According to DFT-HSE06, orthorhombic SrPbPBr (space group Pmm2) has a computed bandgap of 0.80 eV.
According to DFT-HSE06, rhombohedral Cd$_{4}$Hg$_{3}$S$_{6}$Se (space group R3m) (remark: doubtful: it includes the strain energy of another functional's geometry) has a ΔE$_{f}$ of -0.52 eV/atom.
According to r²SCAN+SOC, tetragonal ordered Cs$_{0.5}$Rb$_{0.5}$F$_{2}$ (space group I4$_{1}$/amd) (remark: doubtful: it includes the strain energy of another functional's geometry) has a total energy with respect to the Cmmm-ordered phase of -32.11 meV/atom.
At the PET-OMat-S (machine-learned potential) level, trigonal Mn$_{2}$FeNi$_{9}$ (space group P$\bar{3}$m1) shows a ΔE$_{f}$ of -0.12 eV/atom.
At the DFT (LDA) level, hexagonal carbon diselenide (CSe$_{2}$) (space group P6$_{3}$/mmc) (pressure: 4 GPa) shows an average DOS within approximately ±0.4 eV of the Fermi level of 0.545 states/eV per atom.
According to HSE06+D3, triclinic C$_{20}$H$_{16}$Br$_{2}$ (space group P$\bar{1}$) (under biaxial strain of +1.5% in the (001) plane) has a unit-cell parameter a of 4.541 Å, a b-axis lattice constant of 7.585 Å, a cell parameter along the c axis of 12.32 Å, a crystal density of 1.672 g cm⁻³, a mean nearest-neighbour (NN) spacing of 1.180 Å and a d$_{min}$(C–first shell) of 1.083 Å.
At the DD-PBE0 level, TlHgF3 (space group Pm-3m) shows a computed bandgap of 4.13 eV.
According to DFT-r2SCAN, tetragonal Rb$_{2}$TlGaCl$_{6}$ (space group P4/mmm) has a crystal density of 3.580 g cm⁻³, a mean nearest-neighbour (NN) spacing of 2.787 Å, a unit-cell parameter a of 5.423 Å, a cell parameter along the c axis of 10.37 Å and an average of the 2 shortest interatomic distances from the Ga site of 2.279 Å.
At the DFT-r2SCAN level, a free-standing 2D crystal of ordered W$_{0.5}$Mo$_{0.5}$O$_{3}$ (remark: doubtful) shows an electron affinity χ of 7.58 eV.
At the M11-L level, trigonal BaTiAs$_{2}$O$_{8}$ (space group P$\bar{3}$) (remark: doubtful) shows a m$_{h}$* (harmonic average over directions) of 2.164 mₑ.
At the CHGNet 0.3.0 (machine-learned potential) level, orthorhombic Ba$_{3}$Fe$_{2}$CuO$_{8}$ (space group Pmmm) shows a bulk modulus B of 97 GPa.
At the rev-vdW-DF2 level, Hf2SnS4Se2 (space group P3m1) (at 2 GPa) shows a m$_{h}$* (harmonic average over directions) of 0.309 mₑ.
At the SG4 level, orthorhombic VTe$_{3}$ (space group Cmcm) (remark: doubtful: it includes the strain energy of another functional's geometry) shows a ΔE$_{f}$ of -0.29 eV/atom.
According to SevenNet-0 (machine-learned potential), orthorhombic LaCu$_{2}$BiO$_{2}$Se$_{2}$ (space group Cmm2) has a volume of 18.0 Å^3/atom.
At the MGGAC level, trigonal ScAl$_{6}$BN$_{8}$ (space group P3m1) shows a computed bandgap of 3.34 eV.
At the DFT-PBEsol level, KBaBi (space group F-43m) shows a softest optical mode frequency at q = 0 (negative if unstable) of 79.91 cm^-1 and an extraordinary minus ordinary refractive index of 0.000.
At the DFT-PBEsol level, monoclinic LuCoGaO$_{4}$ (space group Cm) (pressure: 12 GPa) (remark: doubtful) shows an electron effective mass of 3.51 mₑ.
At the DFT-r2SCAN level, tetragonal EuNiSi$_{3}$ (space group I4mm) shows a net magnetic moment μ of 1.33 μB/atom.
At the r²SCAN+D3(BJ) level, ZrPt2SSe5 (space group P3m1) (on the lattice of VPt2SSe5) shows an average DOS within approximately ±0.2 eV of the Fermi level of 0.130 states/eV per atom.
At the optB88-vdW level, tetragonal cesium superoxide (under biaxial strain of +1.2% in the (001) plane) shows an average Fermi velocity of 0.940 10⁵ m/s, a strain energy of 0.673 meV/atom and a mean biaxial stress (tension positive) of 0.755 GPa.
According to DFT-PBEsol, rhombohedral PdCu$_{2}$Li$_{2}$ (space group R$\bar{3}$m) has a bulk modulus B of 81 GPa.
At the DFT (LDA) level, rhombohedral SbGaSeTe$_{2}$ (space group R3m) (pressure: 1 GPa) shows a volume of 25.7 Å^3/atom.
At the SCAN0 level, monoclinic Au$_{2}$C$_{2}$N$_{2}$SeS (space group Pm) shows a computed lowest direct band-gap energy E$_{dir}$ of 4.305 eV.
At the r²SCAN+rVV10 level, hexagonal SrPdO$_{3}$ (space group P6$_{3}$/mmc) shows a volume of 13.3 Å^3/atom.
At the SevenNet-0 (machine-learned potential) level, Mo3GaC2 (space group P63/mmc) shows a bulk modulus B of 240 GPa.
At the N12 level, orthorhombic Li$_{3}$NpO$_{4}$ (space group Fmmm) shows a maximum local spin moment of 2.183 μB.
According to DFT (LDA), TaPd7 (space group Fm-3m) has an average DOS within approximately ±0.2 eV of the Fermi level of 0.822 states/eV per atom.
At the revTPSS level, monoclinic Sn$_{2}$PN$_{3}$ (space group P2$_{1}$) shows an average DOS within approximately ±0.4 eV of the Fermi level of 0.125 states/eV per atom.
At the TPSS level, Cs3O4F (space group I4/mmm) shows a computed bandgap of 0.00 eV.
At the PET-OMat-S+D3(BJ) (machine-learned potential) level, Ca2PbCl6 (space group P-31m) shows a bulk modulus B of 17 GPa.
At the DFT-r2SCAN level, cubic Fe$_{7}$Ru (space group Fm$\bar{3}$m) shows a net magnetic moment μ of 2.67 μB/atom.
At the DFT-HSE06 level, trigonal SnPt$_{2}$S$_{2}$Se$_{4}$ (space group P3m1) (remark: doubtful) shows a computed bandgap of 0.24 eV.